Calculated properties

DFT (r2SCAN) run on (100) LiBi surface (space group P4/mmm, no. 123) finished: work function Φ = 3.90 eV
DFT (r2SCAN) run on (310) Ag4In3 surface (space group I4/mmm, no. 139) finished: work function Φ = 4.08 eV
DFT (r2SCAN) run on (11-22) ZrTi3 surface (space group P6_3/mmc, no. 194) finished: work function Φ = 3.31 eV
r²SCAN+rVV10 run on Hf3Si (space group P42/n), (111) surface finished: work function Φ = 4.03 eV
r²SCAN+rVV10 run on (010) Tb5Se6 surface (space group C2/m, no. 12) finished: work function Φ = 2.83 eV
DFT (r2SCAN) run on (332) Zr4CoCu surface (space group I422, no. 97) finished: work function Φ = 3.84 eV
DFT (r2SCAN) run on (131) Mg2Pt3In surface (space group Cmmm, no. 65) finished: work function Φ = 4.53 eV
RPBE run on (112) Ni2B surface (space group I4/mcm, no. 140), spin polarisation off finished: work function Φ = 4.68 eV
DFT (r2SCAN) run on (10-12) Sc4SbS3 surface (space group P6_3/mmc, no. 194) finished: work function Φ = 3.65 eV
DFT (r2SCAN) run on (221) A15 Mo3Al surface (space group Pm-3n, no. 223) finished: work function Φ = 4.14 eV
DFT (r2SCAN) run on (110) ThGe2 surface (space group Cmmm, no. 65) finished: work function Φ = 4.34 eV
DFT (r2SCAN) run on Nb3Al2N (space group P4132), (310) surface finished: work function Φ = 4.11 eV
DFT (r2SCAN) run on (10-12) NaCu2S2 surface (space group P-3m1, no. 164) finished: work function Φ = 5.18 eV
DFT (r2SCAN) run on Ni3Al15Ge4 (space group Im-3m), (211) surface, no spin finished: work function Φ = 4.21 eV
DFT (r2SCAN) run on (111) V3B2 surface (space group P4/mbm, no. 127) finished: work function Φ = 4.62 eV
r²SCAN+rVV10 run on FeNbSe3 (space group P21/m), (100) surface finished: work function Φ = 5.41 eV